Calculated properties

CAM-B3LYP run on Rb2In2Te6O16 (No. 2), geometry: r2SCAN finished: calculated Eg^dir = 7.42 eV
HISS run on IrS2 (No. 62), geometry: r2SCAN finished: calculated Eg^dir = 1.37 eV [experiment: optical gap = 0.9 eV (orthorhombic, polycrystal, p-type)]